First-principles data

Q: What does LAK on r²SCAN geometries give for a Ga atom (bonded to 4 O; 3.70 Å from the defect) at an O vacancy (charge 0; the missing O was bonded to 2 In, 1 Ga and 1 Zn; nearest metals Ga at 2.0 Å, Zn at 2.5 Å, In at 2.6 Å, In at 2.9 Å and Zn at 3.3 Å) in InGaZnO4 in a low-density amorphous state at 4.75 g/cm³ (remark: such values missed their lab check; a learned potential made the glass)?
A: The C_Q(⁷¹Ga) is 20.3 MHz.